When monoclinic EuGaO3 (C2/m) (+1.6% axial strain in the [100] direction) is calculated with PBEsol, the volume is 13.8 Å³ per atom.
When orthorhombic GeSi (Pnma) (+2% axial strain in the [010] direction) is calculated with PBE, the lattice constant a is 6.514 Å, the lattice constant b is 4.027 Å, the lattice constant c is 6.811 Å, the density is 3.744 g/cm³, the mean distance to the nearest neighbour is 2.414 Å and the shortest distance from Si to its first shell of neighbours is 2.402 Å.
We ran HSE06 on orthorhombic Ba2O6TiZr (Pmm2) (+1.5% axial strain in the [001] direction) and found that its calculated smallest direct gap is 4.335 eV.
We ran PBEsol on hexagonal LiMgPt4 (P-6) (under biaxial strain of +3.6% in the (0001) plane) and found that its strain normal to the (0001) plane is -2.651 %.
We ran PBEsol on rhombohedral MoS6Ta3 (R3) and found that its formation energy is -0.92 eV per atom.
When monoclinic GeO8Si2Zr (P2/m) is calculated with WC, the mean electron effective mass is 0.66 electron masses.
We ran PBEsol on monoclinic Hf2Si4TiV (Pm) (in the unit cell of Hf2ZrTiSi4) and found that its mean distance to the nearest neighbour is 2.548 Å and its mean distance from the V site to its 7 nearest neighbours is 2.688 Å.
When orthorhombic InN3Sc2 (Immm) is calculated with PBEsol, the elastic Debye temperature is 679.1 K.